Computed values

| formula | space group | theory | volume [Å³/atom] |
|---|---|---|---|
| CaMnO₃ (calcium manganite) | P6₃22 | r2SCAN+U | 13 |
| Sc₆SbAs₃S₂ | C2/m | r²SCAN | 20 |
| CaLaIrO6 | P-31c | r²SCAN | 15 |
| Rh₂Rb₃H₉ | P6₃/mmc | r²SCAN | 16 |
| Zr2Ni3CuGa2 | P3m1 | r²SCAN | 15 |
| PdNi₃Y₄ | Pmm2 | r²SCAN | 21 |
| NbTa₂Se₆ | C2/m | r2SCAN+rVV10 | 23 |
| Pt₃Ta₂Se₈ | Pbam | r²SCAN | 23 |